* c-boron nitride, interstitial C (C_{i}): DD-RSH-CAM (remark: a lower state may be missing; this method missed its lab check) most positive stable charge state 2 e, q_min (lowest stable charge state) -2 e
* orthorhombic antimony(III) selenide, B-on-Sb substitution (B_{Sb}), 4c site, 6-fold coordinated by selenium, average site–Se distance 2.95 Å: DD-RSH-CAM (remark: a further charge may be stable; a charge may not be stable) most positive stable charge state 0.00 e
* Cu2O (space group Pn-3m), W on Cu's site: r²SCAN with HSE06 band edges most positive stable charge state 1 e, q_min (lowest stable charge state) -1 e
* cubic ordered In0.75Al0.25As (space group P-43m), Si-on-Al substitution (Si_{Al}), alloy with ordered site occupancies: DFT-HSE06 (remark: this method missed its lab check) most positive stable charge state 1 e, q_min (lowest stable charge state) 0.00 e
* Be-for-In substitution in a freestanding monolayer of InSe: DFT-HSE06 maximum stable charge state 1 e, q_min (stable charge states) -1 e
* monoclinic YAl3N4 (space group Cm), In-on-Al substitution (In_{Al}), atomically ordered alloy, substitution at the 2a Wyckoff site, 4 neighbouring N atoms, average site–N distance 1.96 Å: r²SCAN with HSE06 band edges (remark: a charge may not be stable; a further charge may be stable; a lower state may be missing) most positive stable charge state 0.00 e, q_min (lowest stable charge state) -2 e
* polar orthorhombic zirconium oxide, Sb-on-Zr substitution (Sb_{Zr}): DFT-HSE06 (remark: this method missed its lab check) most positive stable charge state 1 e, q_min (lowest stable charge state) -1 e
* CaF2 (space group Fm-3m), vanadium (V, which isn't a vacancy) on Ca's site: r²SCAN with HSE06 band edges (remark: the carriers may be the host's own; a charge may not be stable; this method missed its lab check) most positive stable charge state 3 e